First-principles data

crystal & system & functional & remark & result \\
\hline
F at the bcc Mo Σ11 (332)[1-10] symmetric tilt boundary & lowest-energy interstitial site, one solute atom per 0.93 nm² & DFT-r2SCAN & this method missed its lab check & solute segregation energy, referenced to a substitutional site in bulk Mo (negative values favour segregation) -2.44 eV \\
Cl segregant at the Ti-terminated Mo(110)/TiN(111) coincidence interface & 1 solute per 0.98 nm², 14:13 surface unit cell match, twist angle 0.8°, TiN strain 0.2% and -2.7% & DFT-PBEsol & not checked against measurements; an idealized interface, with no sites tried inside the TiN & lowest segregation energy, referenced to a substitutional site in bulk Mo (negative values favour segregation) -1.34 eV \\
Ru at the coincidence interface of Mo(110) with Al-terminated α-Al2O3(0001) & substituting for Mo 1.7 Å from the interface plane, one solute atom per 0.77 nm², matched at 11:4 surface cells, rotated by 7.1°, Al2O3 strained by 2.4% and -3.9% & DFT-r2SCAN & not checked against measurements; an idealized interface, with no sites tried inside the Al2O3; the cell's two interfaces act on each other across the thin layer & solute segregation energy, referenced to a substitutional site in bulk Mo (negative values favour segregation) -0.74 eV \\
Nb at the coincidence-site interface formed by Mo(110) and 3C-SiC(111) with Si termination & 1 solute per 0.84 nm², 6:5 surface unit cell match, twist angle 19.5°, SiC strain 2.3% and 0.2% & DFT-PBEsol & not checked against measurements; an idealized interface, with no sites tried inside the SiC & lowest segregation energy, referenced to a substitutional site in bulk Mo (negative values favour segregation) -0.25 eV \\
Si at the Mo(110)/N-terminated wurtzite AlN(000-1) coincidence interface & 1 solute per 0.84 nm², 6:5 surface unit cell match, twist angle 19.5°, AlN strain 1.4% and -0.6% & RPBE & not checked against measurements; an idealized interface, with no sites tried inside the AlN & lowest segregation energy, referenced to a substitutional site in bulk Mo (negative values favour segregation) -0.52 eV \\
Nb at the coincidence interface of Mo(110) with O-terminated α-quartz SiO2(0001) & one solute atom per 1.19 nm², matched at 17:6 surface cells, rotated by 4.7°, SiO2 strained by -0.9% and -4.3% & DFT-PBEsol & not checked against measurements; an idealized interface, with no sites tried inside the SiO2; the partner has distorted & lowest segregation energy, referenced to a substitutional site in bulk Mo (negative values favour segregation) -0.69 eV \\
P segregant at the Ta-terminated Mo(110)/WC-type TaN(0001) coincidence interface & 1 solute per 1.05 nm², 15:14 surface unit cell match, twist angle 0.4°, TaN strain 1.4% and -0.7% & RPBE & not checked against measurements; an idealized interface, with no sites tried inside the TaN & lowest segregation energy, referenced to a substitutional site in bulk Mo (negative values favour segregation) -0.57 eV \\
Nb at the coincidence interface of Mo(110) with bcc Ta(110) & one solute atom per 0.63 nm², matched at 9:8 surface cells, rotated by 19.5°, Ta strained by 1.1% and 1.1% & DFT-r2SCAN & not checked against measurements; an idealized interface, with no sites tried inside the Ta; an atom of the conductor has entered the other material & lowest segregation energy, referenced to a substitutional site in bulk Mo (negative values favour segregation) 0.07 eV \\